Calculations on the gas-phase reaction CH3CH(OH)CH2NCH2 → CH3C(CH2)OH + CH2NH with r²SCAN+rVV10//PBE0-D3(BJ) (remark: not checked against measurements) yield a molar enthalpy of reaction at 298 K of 66.4 kJ mol⁻¹.
With r²SCAN with semicore states, we obtain for an O atom (bonded to 1 In, 1 Ga and 1 Zn at 1.91 to 2.05 Å) in amorphous InGaZnO4 of low density (4.75 g/cm³) (defect-free, quenched sample 7) (remark: such values missed their lab check; a learned potential made the glass) a ¹⁷O quadrupole coupling constant (C_Q) of 5.14 MHz.
Calculations on a bilayer of α-In2Se3 (fourfold side up) on α-In2Se3 (fourfold side down) midway between AbBcA BaCcB and AbBcA CbAaC stacking (registry given bottom first, anions in caps) with rev-vdW-DF2 (remark: not checked against measurements; a layer's own planes slip at some shifts, so it may keep its form only by symmetry; sensitive to the choice of valence shells) yield a total energy minus that of the AbBcA BaCcB-stacked structure of 23.88 meV per unit cell and a vertical separation between the closest atomic planes of neighboring layers of 3.077 Å.
With r²SCAN on HSE06 geometries, we obtain for a vacancy of Ge in rutile GeO2 in P42/mnm (charge 0, spin 1, about Cs symmetry, nucleus: Ge with 6 O at 1.78 to 2.13 Å, 2.83 Å from the atom with the most spin) (remark: a lower, rearranged state exists; the state is in doubt; the ground state is unsure) a Voronoi spin population of the atom of 0.011 electrons.
With harmonic transition-state theory on r²SCAN+rVV10//rev-vdW-DF2, we obtain for CH3CCH* dissociation to CH3C* + CH* on Mo3Si(110)-Si (remark: the same calculation in rev-vdW-DF2 missed its lab check on barriers) a log10 of the forward rate coefficient in s⁻¹ at 200 °C of 1.7, a log10 of the forward rate coefficient in s⁻¹ at 300 °C of 3.8, a log10 of the forward rate coefficient in s⁻¹ at 400 °C of 5.2, a log10 of the reverse rate constant in s⁻¹ at 300 °C, per site at unit coverages of 7.5 and a log10 of the reactive sticking coefficient at 300 °C of 0.0.
With PBEsol on HSE06 geometries, we obtain for an interstitial C atom complexed with an interstitial O atom (C_i–O_i) in Si (charge +1, spin 1/2, about Cs symmetry, nucleus: Si with 4 Si at 2.33 to 2.36 Å, 5.15 Å from the atom with the most spin, mean of 2 alike) (remark: sensitive to the k-mesh) a Voronoi spin population of the atom of 0.013 electrons.
With DFT-r2SCAN, we obtain for a Zn atom (bonded to 3 O and 1 H; to 4 O without the defect; 1.66 Å from the defect) at an O vacancy holding one H (charge +1; as H on metal; the missing O was bonded to 4 Zn; nearest metals Zn at 1.7 Å, Zn at 2.1 Å, Zn at 2.7 Å, Zn at 2.7 Å and Ga at 3.2 Å) in a-GaZnO (Ga:Zn = 1:5) (remark: not checked against measurements; a learned potential made the glass; without the cell's charged background, about 0.2 eV higher per unit of positive charge; with the core hole its sign may differ) an initial-state Zn 1s core-level shift (CLS) from the mean Zn binding energy in the defect-free film of 1.12 eV and an initial-state ΔBE(Zn 1s) vs. the same atom without the defect of 0.53 eV.
With one-shot HSE06 on r²SCAN+rVV10 orbitals and geometries, we obtain for an isolated slab with 6 metal-atom layers built from bulk ferroelectric Pca21 HfO2 in the (010) orientation (polar axis along c, 2 H2O adsorbed on each surface per 26 Å² cell) (remark: not checked against measurements; sensitive to the arrangement of H; the k-mesh can miss a band edge) an EA (bulk band edge, mean of both faces) of 1.75 eV.